Simulation summary

crystal & space group & functional & bulk modulus K [GPa] \\
\hline
Bi$_{23}$Cu$_{8}$CmO$_{48}$ & C2 & r2SCAN+U & 49 \\